Calculated properties

crystal & case & functional & remark & result \\
\hline
amorphous Ga-Zn-O with Ga:Zn = 1:5 & O atom (neighbours Zn at 2.01 Å (which has 4 O), Zn at 2.01 Å (4 O), Zn at 2.02 Å (4 O), Zn at 2.06 Å (4 O)), pristine structure from quench run 4, 1 eV line broadening, absolute energy scale set by the measured peak of ZnO & r2SCAN with half a core hole & such values missed their lab check; a learned potential made the glass & photon energy at which the O K-edge absorption cross section first reaches 0.25 Mb 531.97 eV; O K-edge XAS centroid (528–548 eV) 538.49 eV; oxygen K-edge absorption peak energy (1st of 4 peaks) 534.7 eV; photon energy of O K-edge absorption peak 2 of 4 537.3 eV; O K-edge absorption peak energy (3rd of 4 peaks) 543.9 eV; photon energy of the 4th of 4 absorption maxima at the oxygen K edge 546.9 eV \\
amorphous oxide with a metal composition of In:Ga:Zn = 1:4:1 & O atom (neighbours Ga at 1.79 Å (which has 4 O), Ga at 1.84 Å (4 O), Ga at 1.93 Å (5 O); 2.23 Å from the defect) at an O vacancy (charge +2; the missing O was bonded to 3 Ga; nearest metals Ga at 2.4 Å, Ga at 2.7 Å, Ga at 2.9 Å, Ga at 3.3 Å and Ga at 3.5 Å), spectral broadening 1 eV, measured ZnO peak used as the energy calibration standard & r2SCAN with half a core hole & such values missed their lab check; a learned potential made the glass & photon energy at which the O K-edge absorption cross section first reaches 0.25 Mb 533.45 eV; O K-edge XAS centroid (528–548 eV) 539.48 eV; oxygen K-edge absorption peak energy (1st of 2 peaks) 536.6 eV; photon energy of O K-edge absorption peak 2 of 2 540.4 eV \\
underdense amorphous InGaZnO$_{4}$ of density 4.75 g/cm³ & O atom (neighbours Ga at 1.81 Å (which has 4 O), Ga at 1.85 Å (4 O), Zn at 1.96 Å (4 O)), pristine structure from quench run 5, 1 eV line broadening, absolute energy scale set by the measured peak of ZnO & r2SCAN with half a core hole & such values missed their lab check; a learned potential made the glass & photon energy at which the O K-edge absorption cross section first reaches 0.25 Mb 532.94 eV; O K-edge XAS centroid (528–548 eV) 539.29 eV; oxygen K-edge absorption peak energy (1st of 2 peaks) 536.1 eV; photon energy of O K-edge absorption peak 2 of 2 538.0 eV \\
amorphous Ga-Zn-O with Ga:Zn = 1:1 & O atom (neighbours Ga at 1.88 Å (which has 5 O), Zn at 1.91 Å (4 O), Zn at 1.98 Å (5 O), Zn at 2.34 Å (5 O)), pristine structure from quench run 4, 1 eV line broadening, absolute energy scale set by the measured peak of ZnO & r2SCAN with half a core hole & such values missed their lab check; a learned potential made the glass & photon energy at which the O K-edge absorption cross section first reaches 0.25 Mb 532.23 eV; O K-edge XAS centroid (528–548 eV) 539.08 eV; oxygen K-edge absorption peak energy (1st of 3 peaks) 534.7 eV; photon energy of O K-edge absorption peak 2 of 3 537.8 eV; O K-edge absorption peak energy (3rd of 3 peaks) 541.0 eV \\
amorphous oxide with a metal composition of In:Ga:Zn = 2:1:3 & O atom (neighbours Ga at 1.88 Å (which has 4 O), Ga at 1.90 Å (5 O), Zn at 1.96 Å (4 O)), pristine structure from quench run 3, 1 eV line broadening, absolute energy scale set by the measured peak of ZnO & LAK with a full core hole on r2SCAN geometries & such values missed their lab check; a learned potential made the glass & photon energy at which the O K-edge absorption cross section first reaches 0.25 Mb 532.15 eV; O K-edge XAS centroid (528–548 eV) 538.79 eV; oxygen K-edge absorption peak energy (1st of 2 peaks) 534.5 eV; photon energy of O K-edge absorption peak 2 of 2 538.3 eV \\
amorphous oxide with a metal composition of In:Ga:Zn = 10:1:1 & O atom (neighbours Zn at 2.05 Å (which has 4 O), In at 2.07 Å (5 O), In at 2.22 Å (6 O), In at 2.40 Å (6 O)), pristine structure from quench run 6, 1 eV line broadening, absolute energy scale set by the measured peak of ZnO & r2SCAN with a full core hole & such values missed their lab check; a learned potential made the glass & photon energy at which the O K-edge absorption cross section first reaches 0.25 Mb 531.46 eV; O K-edge XAS centroid (528–548 eV) 538.38 eV; oxygen K-edge absorption peak energy (1st of 2 peaks) 533.8 eV; photon energy of O K-edge absorption peak 2 of 2 537.8 eV \\
amorphous In-Zn oxide (In:Zn = 5:1) & O atom (of a hydroxyl; neighbours Zn at 1.96 Å (which has 4 O), In at 2.21 Å (6 O), In at 2.39 Å (6 O); H at 1.009 Å; 1.01 Å from the defect) at interstitial H (charge +1; as a hydroxyl; nearest metals Zn at 2.4 Å, In at 2.6 Å, In at 2.7 Å, In at 2.8 Å and Zn at 2.8 Å), 1 eV broadening, energy scale calibrated to ZnO's measured peak & r2SCAN with half a core hole & such values missed their lab check; a learned potential made the glass & photon energy at which the O K-edge absorption cross section first reaches 0.25 Mb 533.24 eV; O K-edge XAS centroid (528–548 eV) 539.93 eV; oxygen K-edge absorption peak energy (1st of 3 peaks) 535.0 eV; photon energy of O K-edge absorption peak 2 of 3 540.5 eV; O K-edge absorption peak energy (3rd of 3 peaks) 542.4 eV \\
amorphous Ga-Zn-O with Ga:Zn = 1:2 & O atom (of a hydroxyl; neighbours Ga at 1.85 Å (which has 4 O), Zn at 2.00 Å (4 O), Zn at 2.32 Å (5 O); H at 1.002 Å; 1.0 Å from the defect) at interstitial H (charge +1; as a hydroxyl; nearest metals Zn at 2.2 Å, Ga at 2.5 Å, Zn at 2.5 Å, Zn at 2.9 Å and Ga at 3.0 Å), spectral broadening 1 eV, measured ZnO peak used as the energy calibration standard & r2SCAN with half a core hole & such values missed their lab check; a learned potential made the glass & photon energy at which the O K-edge absorption cross section first reaches 0.25 Mb 534.05 eV; O K-edge XAS centroid (528–548 eV) 540.65 eV; oxygen K-edge absorption peak energy (1st of 2 peaks) 539.3 eV; photon energy of O K-edge absorption peak 2 of 2 541.1 eV \\
amorphous Ga-Zn-O with Ga:Zn = 2:1 & O atom (neighbours Ga at 1.82 Å (which has 4 O), Ga at 1.94 Å (4 O), Ga at 1.95 Å (4 O); 1.69 Å from the defect) at an O vacancy (charge +2; the missing O was bonded to 2 Ga and 1 Zn; nearest metals Ga at 1.9 Å, Ga at 2.1 Å, Zn at 2.5 Å, Ga at 3.4 Å and Ga at 3.5 Å), spectral broadening 1 eV, measured ZnO peak used as the energy calibration standard & r2SCAN with a full core hole & such values missed their lab check; a learned potential made the glass & photon energy at which the O K-edge absorption cross section first reaches 0.25 Mb 533.09 eV; O K-edge XAS centroid (528–548 eV) 538.64 eV; oxygen K-edge absorption peak energy (1st of 3 peaks) 534.4 eV; photon energy of O K-edge absorption peak 2 of 3 537.2 eV; O K-edge absorption peak energy (3rd of 3 peaks) 540.5 eV \\
amorphous oxide with a metal composition of In:Ga:Zn = 2:1:1 & O atom (neighbours Ga at 1.81 Å (which has 4 O), In at 2.11 Å (5 O), In at 2.13 Å (5 O)), pristine structure from quench run 5, 1 eV line broadening, absolute energy scale set by the measured peak of ZnO & r2SCAN with half a core hole & such values missed their lab check; a learned potential made the glass & photon energy at which the O K-edge absorption cross section first reaches 0.25 Mb 531.75 eV; O K-edge XAS centroid (528–548 eV) 539.02 eV; oxygen K-edge absorption peak energy (1st of 3 peaks) 533.1 eV; photon energy of O K-edge absorption peak 2 of 3 538.2 eV; O K-edge absorption peak energy (3rd of 3 peaks) 539.8 eV \\
amorphous In-Ga-Zn oxide (In:Ga:Zn = 1:2:1) & O atom (neighbours Ga at 1.88 Å (which has 4 O), Zn at 1.98 Å (4 O), Zn at 2.04 Å (4 O), In at 2.48 Å (6 O)), defect-free, quenched sample 6, 1 eV broadening, energy scale calibrated to ZnO's measured peak & r2SCAN with half a core hole & such values missed their lab check; a learned potential made the glass & photon energy at which the O K-edge absorption cross section first reaches 0.25 Mb 532.30 eV; O K-edge XAS centroid (528–548 eV) 538.62 eV; E$_{peak}$ of the O K-edge absorption (single peak) 534.9 eV \\
amorphous oxide with a metal composition of In:Ga:Zn = 1:3:6 & O atom (neighbours Zn at 1.92 Å (which has 3 O), Zn at 1.96 Å (4 O), Zn at 2.03 Å (3 O), In at 2.35 Å (5 O); 2.66 Å from the defect) at an O vacancy (charge 0; the missing O was bonded to 1 Ga and 3 Zn; nearest metals Zn at 1.4 Å, Ga at 1.6 Å, Zn at 2.4 Å, Zn at 2.6 Å and Zn at 3.3 Å), spectral broadening 1 eV, measured ZnO peak used as the energy calibration standard & r2SCAN with half a core hole & such values missed their lab check; a learned potential made the glass; includes a lasting rearrangement of the glass & photon energy at which the O K-edge absorption cross section first reaches 0.25 Mb 531.44 eV; O K-edge XAS centroid (528–548 eV) 538.59 eV; oxygen K-edge absorption peak energy (1st of 3 peaks) 534.4 eV; photon energy of O K-edge absorption peak 2 of 3 538.1 eV; O K-edge absorption peak energy (3rd of 3 peaks) 544.0 eV \\
amorphous oxide with a metal composition of In:Ga:Zn = 5:1:6 & O atom (neighbours Zn at 1.90 Å (which has 3 O), Zn at 1.95 Å (4 O), Zn at 1.98 Å (4 O), Zn at 2.09 Å (4 O); 2.61 Å from the defect) at an O vacancy (charge +2; the missing O was bonded to 2 In and 2 Zn; nearest metals Zn at 2.1 Å, In at 2.2 Å, In at 2.6 Å, Zn at 2.8 Å and Zn at 3.1 Å), spectral broadening 1 eV, measured ZnO peak used as the energy calibration standard & r2SCAN with a full core hole & such values missed their lab check; a learned potential made the glass & photon energy at which the O K-edge absorption cross section first reaches 0.25 Mb 532.15 eV; O K-edge XAS centroid (528–548 eV) 538.44 eV; oxygen K-edge absorption peak energy (1st of 2 peaks) 535.1 eV; photon energy of O K-edge absorption peak 2 of 2 539.0 eV \\
amorphous In-Ga oxide (In:Ga = 1:1) & O atom (of a hydroxyl; neighbours In at 2.18 Å (which has 5 O), In at 2.18 Å (6 O), In at 2.39 Å (6 O); H at 0.976 Å; 0.98 Å from the defect) at interstitial H (charge +1; as a hydroxyl; nearest metals In at 2.5 Å, In at 2.6 Å, In at 2.7 Å, Ga at 2.8 Å and Ga at 2.8 Å), 1 eV broadening, energy scale calibrated to ZnO's measured peak & r2SCAN with half a core hole & such values missed their lab check; a learned potential made the glass; includes a lasting rearrangement of the glass & photon energy at which the O K-edge absorption cross section first reaches 0.25 Mb 533.60 eV; O K-edge XAS centroid (528–548 eV) 539.88 eV; oxygen K-edge absorption peak energy (1st of 2 peaks) 535.7 eV; photon energy of O K-edge absorption peak 2 of 2 539.8 eV \\
amorphous In-Ga-Zn oxide (In:Ga:Zn = 2:3:1) & O atom (neighbours Zn at 1.97 Å (which has 5 O), Ga at 1.98 Å (5 O), In at 2.24 Å (5 O), In at 2.41 Å (5 O)), defect-free, quenched sample 4, 1 eV broadening, energy scale calibrated to ZnO's measured peak & LAK with a full core hole on r2SCAN geometries & such values missed their lab check; a learned potential made the glass & photon energy at which the O K-edge absorption cross section first reaches 0.25 Mb 531.49 eV; O K-edge XAS centroid (528–548 eV) 538.42 eV; oxygen K-edge absorption peak energy (1st of 3 peaks) 533.1 eV; photon energy of O K-edge absorption peak 2 of 3 537.0 eV; O K-edge absorption peak energy (3rd of 3 peaks) 544.6 eV \\
amorphous In-Ga-O with In:Ga = 3:1 & random O atom, no defects introduced & r2SCAN with half a core hole & such values missed their lab check; a learned potential made the glass & O K-edge XAS onset energy averaged over 64 sites (at a cross section of 0.25 Mb, broadened by 1 eV, aligned to the experimental ZnO peak) 531.79 eV; lower end of the range of oxygen K-edge onsets across 64 sites (defined at 0.25 Mb, 1 eV spectral broadening, energy axis calibrated with the measured ZnO peak) 530.86 eV; maximum O K-edge absorption onset over 64 sites (cross-section threshold 0.25 Mb, 1 eV broadening, calibrated to the measured ZnO peak) 532.90 eV; O K-edge NEXAFS onset scatter (1σ, N = 64 sites) 0.46 eV; average O K-edge NEXAFS onset energy (12 sites each bonded to 2 In and 1 Ga, 0.25 Mb cross-section criterion, 1 eV broadening, aligned using the experimental ZnO peak) 531.71 eV; average O K-edge NEXAFS onset energy (6 sites each bonded to 2 In and 2 Ga, 0.25 Mb cross-section criterion, 1 eV broadening, aligned using the experimental ZnO peak) 532.22 eV \\